Calculated properties

When amorphous BH (atomic ratio B:H = 73:27, 2.136 g/cm3) is calculated with r2SCAN+rVV10 (remark: a learned potential made the glass; the glass is under strong stress; the alloy has partly unmixed), the isochoric specific heat capacity from harmonic phonons at 500 K is 1.94 J/(g K) and the isochoric specific heat capacity from harmonic phonons at 600 K is 2.16 J/(g K).